According to r2SCAN, a (100)-oriented MgAg2GeSe4 surface in I-4 (film thickness 5.9 Å) has a calculated VBM–CBM gap of 2.18 eV.
According to AM05, KNbO3 in Pm-3m has a calculated VBM–CBM gap of 1.41 eV.